[RPBE] Ag at the Σ5 (001) twist grain boundary in bcc Mo, one solute atom per 0.99 nm² (remark: the same calculation in r2SCAN missed its lab check): segregation energy from a substitutional site in bulk Mo (negative if bound) (most stable site) = -0.87 eV